{"compound": "Ne (neon)", "space_group": "Fm-3m, No. 225", "system": "at p = 4.5 GPa", "method": "r²SCAN+D3(BJ)", "remark": "doubtful", "hole effective mass mh* harmonically averaged over directions [m_e]": 3.425}
{"compound": "CSe2", "space_group": "Pbcn", "system": "at 6 GPa", "method": "r²SCAN+rVV10", "remark": "doubtful", "hole effective mass mh* harmonically averaged over directions [m_e]": 0.374}
{"compound": "C13H10N4O5", "space_group": "C2, No. 5", "system": "-3% isotropic strain within the (010) plane", "method": "r²SCAN+D3(BJ)-ATM", "hole effective mass mh* harmonically averaged over directions [m_e]": 2.792, "strain energy [meV atom⁻¹]": 2.234, "⟨σ∥⟩ (tension positive) [GPa]": -1.379}
{"compound": "OsIn3", "space_group": "P42/mnm, No. 136", "method": "r2SCAN", "hole effective mass mh* harmonically averaged over directions [m_e]": 0.585, "Hill-averaged shear modulus GH [GPa]": 59.43, "Hill Young's modulus EH [GPa]": 149.9, "C11 [GPa]": 182.4, "C12 [GPa]": 72.74}
{"compound": "tetragonal lead titanate", "space_group": "P4mm, No. 99", "method": "PBEsol", "remark": "doubtful: it relaxed to a cell whose proportions differ from the given one's by over 8%", "hole effective mass mh* harmonically averaged over directions [m_e]": 0.477}
{"compound": "RaAgSF", "space_group": "P4/nmm", "system": "+3% uniaxial strain along [001]", "method": "mBJ", "hole effective mass mh* harmonically averaged over directions [m_e]": 1.250}
{"compound": "TiO2 (titanium dioxide)", "space_group": "P6222, No. 180", "method": "PBEsol", "remark": "doubtful", "hole effective mass mh* harmonically averaged over directions [m_e]": 1.694, "experiment": "TiO2 (anatase, I41/amd): hole mass 0.8 m_e"}
{"compound": "ZnTe (zinc telluride)", "space_group": "P6422, No. 181", "system": "-1% isotropic strain within the (10-10) plane", "method": "SG4", "hole effective mass mh* harmonically averaged over directions [m_e]": 0.114, "strain energy [meV atom⁻¹]": 1.775, "⟨σ∥⟩ (tension positive) [GPa]": -1.060, "experiment": "unstrained ZnTe (zincblende, F-43m): hole mass 0.65 m_e"}
{"compound": "PbTaNO2", "space_group": "P4mm, No. 99", "method": "TASK", "hole effective mass mh* harmonically averaged over directions [m_e]": 0.414}
{"compound": "CsVCl6", "space_group": "F-43m, No. 216", "method": "LDA", "remark": "doubtful", "hole effective mass mh* harmonically averaged over directions [m_e]": 1.290}
{"compound": "C9H7P3", "space_group": "P-1, No. 2", "method": "r2SCAN", "hole effective mass mh* harmonically averaged over directions [m_e]": 2.052}
{"compound": "C14H12N2O4", "space_group": "P-1, No. 2", "method": "r2SCAN", "remark": "doubtful", "hole effective mass mh* harmonically averaged over directions [m_e]": 3.736}
{"compound": "CdAl4P4Te", "space_group": "R3m, No. 160", "method": "r2SCAN", "hole effective mass mh* harmonically averaged over directions [m_e]": 0.408}
{"compound": "CsKLiSb", "space_group": "P21/m, No. 11", "system": "in the CsRbLiSb lattice", "method": "PBEsol", "remark": "doubtful", "hole effective mass mh* harmonically averaged over directions [m_e]": 2.141}
{"compound": "SbGaO3", "space_group": "P4mm", "method": "r²SCAN+D3(BJ)", "hole effective mass mh* harmonically averaged over directions [m_e]": 0.561}
{"compound": "Hg2Be4S3Se3", "space_group": "P3m1, No. 156", "method": "r2SCAN", "hole effective mass mh* harmonically averaged over directions [m_e]": 0.703}
{"compound": "Ca8Bi3PO2", "space_group": "Amm2, No. 38", "method": "SG4", "hole effective mass mh* harmonically averaged over directions [m_e]": 0.218}
{"compound": "C8H12N4", "space_group": "P-1, No. 2", "method": "rVV10", "remark": "doubtful", "hole effective mass mh* harmonically averaged over directions [m_e]": 7.384}
{"compound": "MgSbTe2Cl", "space_group": "C2/m, No. 12", "method": "r2SCAN", "hole effective mass mh* harmonically averaged over directions [m_e]": 0.450, "Hill-averaged shear modulus GH [GPa]": 14.62, "Hill Young's modulus EH [GPa]": 36.03, "polycrystalline Poisson's ratio ν (Hill average)": 0.232, "longitudinal wave velocity of the polycrystalline aggregate [km/s]": 3.003}
{"compound": "C6H9N3S2", "space_group": "P21, No. 4", "method": "rVV10", "remark": "doubtful", "hole effective mass mh* harmonically averaged over directions [m_e]": 3.627}
{"compound": "MgSc2GeO6", "space_group": "R3, No. 146", "method": "MS0", "remark": "doubtful", "hole effective mass mh* harmonically averaged over directions [m_e]": 2.479}
{"compound": "CaSO", "space_group": "Imm2, No. 44", "method": "MS1", "hole effective mass mh* harmonically averaged over directions [m_e]": 1.299}
{"compound": "Mg2RuH6", "space_group": "Fm-3m, No. 225", "system": "at p = 6 GPa", "method": "WC", "remark": "doubtful", "hole effective mass mh* harmonically averaged over directions [m_e]": 8.488}
{"compound": "ZrSnSi2O8", "space_group": "I-4, No. 82", "system": "-1.5% isotropic strain within the (001) plane", "method": "LDA", "remark": "doubtful", "hole effective mass mh* harmonically averaged over directions [m_e]": 1.600}